Calculated properties

DFT (r2SCAN) run on rhombohedral lanthanum rhodium germanide La3Rh7Ge2 [R-3m, no. 166] finished: mean Bader atomic volume of lanthanum = 20.4 Å3, mean Bader atomic volume of rhodium = 18.6 Å3, mean Bader atomic volume of germanium = 13.5 Å3
DFT (r2SCAN) run on monoclinic iridium palladium silicide Ir3PdSi4 [Pm, no. 6] finished: mean Bader atomic volume of iridium = 19.7 Å3, mean Bader atomic volume of palladium = 16.6 Å3, mean Bader atomic volume of silicon = 9.8 Å3
DFT (r2SCAN) run on monoclinic Sc5CS5 [C2/m, no. 12] finished: mean Bader atomic volume of scandium = 10.1 Å3, mean Bader atomic volume of carbon = 19.8 Å3, mean Bader atomic volume of sulfur = 25.8 Å3
DFT (r2SCAN) run on trigonal strontium platinum iridium oxide SrPtIrO6 [P312, no. 149] finished: mean Bader atomic volume of strontium = 17.7 Å3, mean Bader atomic volume of platinum = 12.6 Å3, mean Bader atomic volume of iridium = 11.1 Å3, mean Bader atomic volume of oxygen = 14.2 Å3
r2SCAN+rVV10 run on tetragonal lanthanum ditelluride (LaTe2) [P4/nmm, no. 129] finished: mean Bader atomic volume of lanthanum = 22.6 Å3, mean Bader atomic volume of tellurium = 36.4 Å3
DFT (r2SCAN) run on Ti4ZnInO2 [P-6m2] finished: mean Bader atomic volume of titanium = 11.2 Å3, mean Bader atomic volume of zinc = 20.2 Å3, mean Bader atomic volume of indium = 23.3 Å3, mean Bader atomic volume of oxygen = 10.2 Å3
DFT (r2SCAN) run on orthorhombic gadolinium thorium phosphide Gd2ThP3 [Immm, no. 71] finished: mean Bader atomic volume of gadolinium = 17.6 Å3, mean Bader atomic volume of thorium = 22.1 Å3, mean Bader atomic volume of phosphorus = 29.4 Å3
DFT (r2SCAN) run on monoclinic titanium molybdenum indium carbide Ti4Mo2In3C3 [C2/c, no. 15] finished: mean Bader atomic volume of titanium = 10.0 Å3, mean Bader atomic volume of molybdenum = 15.5 Å3, mean Bader atomic volume of indium = 23.3 Å3, mean Bader atomic volume of carbon = 11.8 Å3
DFT (r2SCAN) run on orthorhombic iridium aluminum boride Ir4AlB3 [Pmmm, no. 47] finished: mean Bader atomic volume of iridium = 17.1 Å3, mean Bader atomic volume of aluminum = 5.0 Å3, mean Bader atomic volume of boron = 6.2 Å3
r2SCAN+rVV10 run on monoclinic Sn4SeBr6 [Cm, no. 8] finished: mean Bader atomic volume of tin = 24.8 Å3, mean Bader atomic volume of selenium = 33.5 Å3, mean Bader atomic volume of bromine = 33.8 Å3
r2SCAN+rVV10 run on orthorhombic barium scandium aluminum selenide Ba2ScAlSe5 [Cmc2_1, no. 36] finished: mean Bader atomic volume of barium = 26.5 Å3, mean Bader atomic volume of scandium = 11.1 Å3, mean Bader atomic volume of aluminum = 6.4 Å3, mean Bader atomic volume of selenium = 36.2 Å3
DFT (r2SCAN) run on monoclinic Ag7Se3F [Cm, no. 8] finished: mean Bader atomic volume of silver = 18.7 Å3, mean Bader atomic volume of selenium = 23.4 Å3, mean Bader atomic volume of fluorine = 12.6 Å3
DFT (r2SCAN) run on monoclinic zirconium niobium oxide Zr6Nb2O17 [C2, no. 5] finished: mean Bader atomic volume of zirconium = 9.8 Å3, mean Bader atomic volume of niobium = 8.8 Å3, mean Bader atomic volume of oxygen = 11.4 Å3
r2SCAN+U run on monoclinic rubidium chromium tin oxide RbCrSnO4 [Pm, no. 6] finished: mean Bader atomic volume of rubidium = 24.7 Å3, mean Bader atomic volume of chromium = 8.1 Å3, mean Bader atomic volume of tin = 10.3 Å3, mean Bader atomic volume of oxygen = 14.9 Å3
r2SCAN+U+rVV10 run on tetragonal NH4CrF4 [P4_2/mbc, no. 135] finished: mean Bader atomic volume of nitrogen = 14.3 Å3, mean Bader atomic volume of hydrogen = 2.6 Å3, mean Bader atomic volume of chromium = 7.3 Å3, mean Bader atomic volume of fluorine = 13.6 Å3
DFT (r2SCAN) run on monoclinic francium rhenium fluoride Fr2ReF7 [C2/c, no. 15] finished: mean Bader atomic volume of francium = 39.4 Å3, mean Bader atomic volume of rhenium = 9.7 Å3, mean Bader atomic volume of fluorine = 15.1 Å3
DFT (r2SCAN) run on monoclinic Pd2Ni2TiZrHfAs4 [Pm, no. 6] finished: mean Bader atomic volume of hafnium = 13.6 Å3, mean Bader atomic volume of zirconium = 13.7 Å3, mean Bader atomic volume of titanium = 10.3 Å3, mean Bader atomic volume of nickel = 13.2 Å3, mean Bader atomic volume of palladium = 17.6 Å3, mean Bader atomic volume of arsenic = 20.4 Å3
r2SCAN+rVV10 run on orthorhombic cesium calcium copper bromide Cs2CaCuBr5 [Cmc2_1, no. 36] finished: mean Bader atomic volume of cesium = 37.6 Å3, mean Bader atomic volume of calcium = 13.8 Å3, mean Bader atomic volume of copper = 16.6 Å3, mean Bader atomic volume of bromine = 40.9 Å3
r2SCAN+U run on YCoB5O10 [P21/c] finished: mean Bader atomic volume of yttrium = 12.2 Å3, mean Bader atomic volume of cobalt = 9.8 Å3, mean Bader atomic volume of boron = 1.3 Å3, mean Bader atomic volume of oxygen = 12.3 Å3
DFT (r2SCAN) run on tetragonal NiTbBC [P4/nmm, no. 129] finished: mean Bader atomic volume of terbium = 14.6 Å3, mean Bader atomic volume of nickel = 11.9 Å3, mean Bader atomic volume of boron = 6.5 Å3, mean Bader atomic volume of carbon = 15.5 Å3
DFT (r2SCAN) run on tetragonal manganese nickel gold nitride Mn2NiAuN [P4/mmm, no. 123] finished: mean Bader atomic volume of manganese = 10.0 Å3, mean Bader atomic volume of nickel = 10.9 Å3, mean Bader atomic volume of gold = 21.7 Å3, mean Bader atomic volume of nitrogen = 9.3 Å3
r2SCAN+rVV10 run on monoclinic sodium thallium copper iodide NaTlCuI3 [P2_1/m, no. 11] finished: mean Bader atomic volume of sodium = 9.9 Å3, mean Bader atomic volume of thallium = 31.7 Å3, mean Bader atomic volume of copper = 15.1 Å3, mean Bader atomic volume of iodine = 46.8 Å3
r2SCAN+rVV10 run on monoclinic nickel phosphorus triselenide (NiPSe3) [C2/m, no. 12] finished: mean Bader atomic volume of nickel = 11.6 Å3, mean Bader atomic volume of phosphorus = 14.7 Å3, mean Bader atomic volume of selenium = 27.1 Å3
r2SCAN+rVV10 run on triclinic C11H12Cl2N2OS2 [P-1, no. 2] finished: mean Bader atomic volume of carbon = 9.4 Å3, mean Bader atomic volume of hydrogen = 6.4 Å3, mean Bader atomic volume of oxygen = 17.1 Å3, mean Bader atomic volume of nitrogen = 11.9 Å3, mean Bader atomic volume of sulfur = 23.3 Å3, mean Bader atomic volume of chlorine = 31.0 Å3